Computed values

| compound | case | functional | remark | energy relative to 0.75 rock-salt MgO + 0.25 rock-salt BaO [meV per formula unit] |
|---|---|---|---|---|
| rock-salt MgO with 4 Ba for Mg in 16 formula units | one quasi-random cell, stress-free | HSE06 on r²SCAN+rVV10 geometries | not checked against measurements; the rock-salt cell is probably only metastable; the rock-salt cell is partly reconstructed | 528.8 |